First-principles data

Compound; Space group; Case; Theory; Remark; Result; expt.
TiO2:Er,Ta (rutile, 1 Er_Ti + 1 Ta_Ti in 8 f.u.); -; lowest-energy configuration found, relaxed to zero stress, space group Cm, parent rutile axes with a ≤ b; DFT (LDA); "the same calculation in r2SCAN+rVV10 missed its lab check; the cell is polar, so this may be a frozen ferroelectric's response; undoped rutile TiO2 comes out much too soft"; "soft-mode frequency (E ∥ a) 45 cm-1; b-axis soft-mode frequency 45 cm-1; ω_soft (E ∥ c) 90 cm-1; fraction of the a-axis ionic permittivity due to the soft mode 0.16; relative weight of the soft mode in the phonon part of the permittivity (E ∥ b) 0.16; fraction of the c-axis ionic permittivity due to the soft mode 0.38"; -
electron-impact ion-pair formation from gas-phase CF2ClI giving CF2Cl⁺ and I⁻; -; -; r²SCAN-D4//ωB97X-D3(BJ); not checked against measurements; 0 K thermochemical threshold energy 7.51 eV; -
isolated Sr⁰–Au⁰ atom pair; -; lowest state found, referenced to the free atoms; scalar-relativistic ωB97M-V; not checked against measurements; "pair potential V(r) at r = 0.8 Å 662.9 eV; pair potential V(r) at r = 0.9 Å 404.5 eV; pair potential V(r) at r = 1 Å 250.7 eV; pair potential V(r) at r = 1.1 Å 158.3 eV; pair potential V(r) at r = 1.2 Å 101.6 eV; pair potential V(r) at r = 1.3 Å 65.88 eV"; -
*Ir(CH2CHCH2) → *Ir(CH2CHCH) + *H over Ir(211); -; -; RPBE//rev-vdW-DF2; this method puts whole depositions too far uphill; ΔE_rxn (species adsorbed separately) -0.16 eV; -
bare Ru(0001) slab; -; "Cl atom (in CH3AlCl; bonded to Al, and to Ru of the surface) of reacted AlMeCl2 (split into CH3AlCl (on Ru) and Cl (on Ru)), 0.99 nm⁻² coverage"; r²SCAN+rVV10; other products may be lower; "chlorine–aluminum bond length 2.31 angstrom; interatomic distance of the Cl-Ru bond (adsorbate to substrate) 2.47 angstrom; height h above the top non-H atom of the adsorbate-free slab 2.5 angstrom"; -
gaseous CMe; -; name: methylcarbon; ωB97X-D3(BJ); -; "Hirshfeld charge of the carbon centre -0.10 e; net Hirshfeld charge on the Me ligand 0.10 e; Hirshfeld spin population on the central C atom 0.82; integrated Hirshfeld spin density on the methyl group 0.18"; -
α-quartz SiO2; P3_221, no. 154; nearest-neighbor Sn_Si–V_O pair, total magnetic moment 0 μB for q = +2 and 1 μB for q = +1; DFT-r2SCAN; "it has rearranged away from the named sites; one charge is never the lowest (negative U); an unsure charge correction"; "configuration coordinate displacement ΔQ for the +2/+1 transition 17.30 amu^½ Å; ΔR_max between charge states +2 and +1 1.53 angstrom"; -
gas-phase reaction TaCl3(NH2)2 → TaCl2(NH2)2 + Cl; -; -; a collision-limit estimate on r²SCAN-D4//PBE0-D3(BJ); not checked against measurements; "upper-limit estimate of log10(k∞ / s⁻¹) at T = 200 °C -26.9; upper-limit estimate of log10(k∞ / s⁻¹) at T = 300 °C -19.2; upper-limit estimate of log10(k∞ / s⁻¹) at T = 400 °C -13.8"; -
Lu1 Pd2 Si1; Pnma, no. 62; r2SCAN-optimized geometry, lattice parameters a > b > c; PBEsol + Boltzmann transport with a constant mean free path; "the same calculation in r2SCAN missed its lab check; so anisotropic that a polycrystal's value can lie far from the mean"; "ordinary Hall coefficient for B ∥ a and ωcτ ≪ 1 at 295 K (RH < 0 for electrons) -3.52 ×10⁻¹⁰ m³/C; ordinary Hall effect (OHE) coefficient in a weak b-axis magnetic field at 295 K (negative for electrons) -4.81 ×10⁻¹⁰ m³/C; low-field ordinary RH (295 K, H ∥ c) -6.44 ×10⁻¹⁰ m³/C; directional mean of the ordinary Hall coefficient for ωcτ ≪ 1 at 295 K (RH < 0 for electrons) -4.92 ×10⁻¹⁰ m³/C"; -
chlorine adatom on the bare monoclinic HfO2 (-111) facet; -; adsorbate density 0.76 nm^-2; r²SCAN+rVV10; not checked against measurements; "binding energy to the surface (negative if bound) -1.74 eV; binding energy relative to ½ Cl2 (negative = more stable than ½ Cl2) -0.43 eV"; -
neutral loss of CO on electron ionization of gaseous FeF(CO)4 (products: FeF(CO)3⁺ + CO + 2 e⁻); -; -; B2GP-PLYP-D3(BJ)//ωB97X-D3(BJ); not checked against measurements; 0 K thermochemical threshold energy 9.08 eV; -
dimerized Si(100)-(2×1) slab bearing one OH per dimer along one side of the row and one H per dimer along the other; -; reaction O-H* + HfCl4 → O-HfCl3* + HCl, in-plane cell area 1.18 nm², pressure of the gas 10 Pa; transition-state theory on HSE06-D3(BJ)//r²SCAN+rVV10; r2SCAN+rVV10 missed its lab check on sticking probabilities; "log10 of the net rate per site in s⁻¹ at 150 °C, ignoring competing reactions 4.1; log10 of the net rate per site in s⁻¹ at 250 °C, ignoring competing reactions 4.1; log10 of the net rate per site in s⁻¹ at 350 °C, ignoring competing reactions 3.8; log10 of the net rate per site in s⁻¹ at 450 °C, ignoring competing reactions 3.3"; -
electron-attachment-induced fragmentation of vapor-phase RhOCl2 into RhCl2⁻ and neutral O; -; -; r²SCAN-D4//ωB97X-D3(BJ); not checked against measurements; 0 K thermochemical threshold energy 0.87 eV; -
one Sn atom on free-standing 1H-MoS2 single layer with one column of S (upper and lower) substituted by O; -; at the relaxed adatom position; r²SCAN+rVV10; this method missed its lab check; distance from the sheet's mid-plane 3.36 angstrom; -
pristine α-Al2O3(0001); -; "etch step (*Br)2(*O)3AlBr → the surface without it + AlBr3(g) (AlBr3 leaving; once the site has reacted with 3 HBr), A_cell = 1.37 nm²"; HSE06-D3(BJ)//r²SCAN+rVV10; "not checked against measurements; other bonds change too; the products lie above the transition state; the saddle covers only part of the step"; largest forward energy span between any two states of the reaction profile, including desorption 6.11 eV; -
a-InGaZnO4 (cooling rate 270 K/ps); -; "Zn atom (bonded to 4 O; to 3 O without the defect; 3.43 Å from the defect) at an O vacancy holding one H (charge -1; as H on metal; the missing O was bonded to 2 In and 1 Ga; nearest metals Zn at 1.7 Å, In at 2.0 Å, In at 2.5 Å, Zn at 3.0 Å and Ga at 3.5 Å)"; LAK on r²SCAN geometries; "such values missed their lab check; a learned potential made the glass; it may ionize in a larger cell; metals trap two of the electrons, and in HSE06 such forms are almost never as stable as charge +1"; nuclear quadrupole coupling constant C_Q of ⁶⁷Zn -24.4 MHz; -
half-Heusler MgAuSn; F-43m, no. 216; -; DFT-PBEsol; -; a-axis length 6.4204 angstrom; a = 6.41 Å (filled zinc blende type)
the gas-phase dissociative electron attachment e⁻ + AsH2Ph → AsHPh⁻ + H; -; -; r²SCAN-D4//ωB97X-D3(BJ); not checked against measurements; 0 K thermochemical threshold energy 1.42 eV; -
reaction Si2* → 2 Si* on Ni/Si-terminated NiSi(111); -; -; optB88-vdW//rev-vdW-DF2; "not checked against measurements; an adsorbate's atoms are at most weakly bonded to each other"; ΔE_rxn (species adsorbed separately) -0.47 eV; -
gaseous AlMe(SiH3); -; name: methyl(silyl)aluminium; ωB97X-D3(BJ); -; "charge on the Al atom from Hirshfeld population analysis (HPA) 0.31 e; net Hirshfeld charge on the Me ligand -0.19 e; Hirshfeld (stockholder) charge q on the silyl ligand -0.13 e; Hirshfeld Nα − Nβ for the Al atom 0.75; integrated Hirshfeld spin density on the methyl group 0.09; spin population on the SiH3 fragment from Hirshfeld analysis 0.16"; -
wurtzite GaN containing 50 at.% yttrium relative to total cations; -; zero stress, single Ga24Y24N48 SQS, homogeneous polarization switching via the nonpolar h-BN-like phase; DFT-PBEsol; not checked against measurements; "energy barrier for polarization reversal 123.9 meV per formula unit; ΔE between final and initial polarization states, E_final − E_initial, with dopants kept on their original sites 8.3 meV per formula unit"; -
amorphous indium gallium zinc oxide with an atomic ratio of In:Ga:Zn = 2:2:1; -; "O atom (bonded to 2 In and 1 Ga; 3.49 Å from the defect) at interstitial H (charge -1; as H on metal; nearest metals In at 1.7 Å, In at 3.1 Å, In at 3.2 Å, Ga at 3.4 Å and Ga at 3.5 Å)"; DFT-r2SCAN; "such values missed their lab check; a learned potential made the glass; usually not the lowest form at this charge; includes a lasting rearrangement of the glass"; "¹⁷O NMR quadrupolar coupling parameter C_Q 5.48 MHz; asymmetry parameter of the nuclear quadrupole interaction 0.54"; -
Rh(acac)(CO)2 adsorbed on Rh(111) precovered with 6.4 CH3 per nm²; -; 1.57 nm² cell, acac: acetylacetonate; r²SCAN+rVV10//rev-vdW-DF2; "the same calculation in rev-vdW-DF2 missed its lab check on clean surfaces; the slab's lower magnetic state isn't used"; "ΔE_ads (negative for stable adsorption) -2.90 eV; ΔΔE_ads vs. clean surface (positive = weaker binding) 1.05 eV"; -
reaction Mo(CH2CHCH2)Cp(CO)2* → Mo(CH2CHCH2)(CO)2* + (Cp)* on Mo(110) precovered with 1.7 (Cp) per nm²; -; slab cell with a surface area of 1.75 nm²; harmonic transition-state theory on r²SCAN+rVV10//rev-vdW-DF2; "the same calculation in rev-vdW-DF2 missed its lab check on clean surfaces' barriers; an adsorbed state may be short-lived; a lower path may have been missed; only an estimate, as no saddle converged; may be too fast, as any rise to the separated fragments isn't counted; DFT didn't follow the whole path"; "log10 k_fwd (s⁻¹) at 200 °C -13.6; log10 k_fwd (s⁻¹) at 300 °C -8.6; log10 k_fwd (s⁻¹) at 400 °C -5.1"; -
monoclinic ZrO2; -; Ar interstitial migration, path: the lowest for long-range travel within one plane, charge 0; DFT-r2SCAN; not checked against measurements; "lowest principal component of the activation elastic dipole tensor, transition state minus the orientation average of the ground state (positive if the crystal expands) -1.2 eV; intermediate principal value of the saddle-point elastic dipole tensor relative to the orientation-averaged ground state (positive = expansive) 13.8 eV; ΔP_max, largest principal elastic dipole of the transition state after subtracting the orientation-averaged ground-state dipole (positive for dilatation of the crystal) 26.6 eV"; -
Ni; Fm-3m, no. 225; cadmium impurity atom on the (111) facet, 12.0 Å terraces separated by type-A steps on unreconstructed (557), with one Cd atom adsorbed in a threefold fcc terrace hollow for every 7.3 Å of step; DFT-PBEsol; -; "Δz above the unrelaxed top layer of the terrace 2.12 angstrom; shortest cadmium-nickel distance 2.58 angstrom"; -
Ce-doped polar orthorhombic ZrO2 (Pca2₁) with Ce on 6.25% of cation sites; -; (111) film with εxx = εyy = +1% in the film plane, one quasirandom Zr30Ce2O64 supercell, monodomain, index 1 for the long axis, index 3 for the polarization direction relative to fluorite; DFT-r2SCAN; not checked against measurements; clamped-film piezoelectric coefficient d33,f along the film normal -2.51 pm/V; -
O vacancy in an m-HfO2(001) stack contacted on both sides by TaN(001) electrodes; -; interface 2, m-HfO2 side, 6.2 Å from the electrode's surface plane, site bonded to 3 Hf, 7.5×10¹³ /cm²; DFT-r2SCAN; "one site in one model; not checked against measurements"; "E_form (EF = electrode Fermi level, μ referenced to molecular O2) 6.94 eV; energy to transfer this site's O into an inner interstitial site of the electrode (negative if energetically favourable) 4.64 eV; energy to transfer this site's O onto an already vacant N site of the electrode (negative if energetically favourable) 4.22 eV; interface segregation energy of O from this site, nearer interface (negative if favourable) 0.96 eV"; -
the gas-phase dissociation Nb(NtBu)F2 → Nb(NtBu)F + F; -; -; ωB97M-V//ωB97X-D3(BJ); not checked against measurements; BDE(0 K) 6.45 eV; -
[Ta(O2)(OH)4(H2O)]- (solvent: water); -; "distorted pentagonal bipyramidal, singlet, ligand bound by 2 O; ligand, in any protonation state: peroxide"; ωB97M-V/SMD//B3LYP-D4 with no outer waters; -; "intrinsic atomic orbital (IAO) charge of the Ta atom 1.93 e; partial charge of the coordinated O2 group in the intrinsic atomic orbital basis -1.06 e; IAO charge per coordinated OH group (avg.) -0.51 e; net IAO charge on the coordinated water molecule 0.17 e; maximum hydrogen IAO charge 0.433 e"; -
gaseous GaI3; -; name: gallium triiodide; ωB97M-V//ωB97X-D3(BJ); -; "I 5p AO contribution to the excess-electron MO (optimized anion) 45 %; Ga 4s AO contribution to the excess-electron MO (optimized anion) 30 %; Ga 4p AO contribution to the excess-electron MO (optimized anion) 19 %; contribution from outside the free atoms' occupied shells to the extra electron's orbital in the optimised anion 6 %; RMS radius of the excess-electron orbital in the relaxed anion 2.5 angstrom"; -
substitutional N on the O site in amorphous In-Ga-O (In:Ga = 1:2); -; -; HISS; "a learned potential made the glass; not checked against measurements, and a related check on crystals missed; a single hole may be bound too weakly"; standard deviation over sites of the effective correlation energy U 1.20 eV; -